Computed values

[r²SCAN+U+rVV10] Mn₃ICl₇ (Cm): formation energy = -1.24 eV/atom
[r²SCAN] Zr₃Co₆Ge₂ (Im3̄m): formation energy = -0.38 eV/atom